DFT results

α-cristobalite SiO2(101) with 4.9 single silanols per nm², N atom (in a molecule with no bond to the surface; bonded to 3 C; accepting an H bond from O) of intact adsorbed NMe3, coverage 0.61 per nm² by r2SCAN ΔSCF on r2SCAN+rVV10 geometries (remark: its lab check passed, but had no case like this) -> core-level N 1s binding energy (from the vacuum level of the adsorbate-free surface, calibrated to one measured line) 405.62 eV